formula	symmetry	case	method	result
rhombohedral Mg1 Mn2 O6 Zn1	R3, No. 146	-	r2SCAN+U	Pugh's ductility index (B/G) 2.16; P-wave velocity V_P 7.70 km/s; v_t 4.12 km/s; mean sound velocity v_m 4.60 km/s; Debye temperature (Θ_D) 641 K; amorphous limit of the lattice thermal conductivity 1.9 W/mK
monoclinic Ca8 Ir1 Pd2	Cm, No. 8	193Ir Mössbauer spectrum	r2SCAN	Ir Mössbauer isomer shift with respect to iridium metal 2.38 mm/s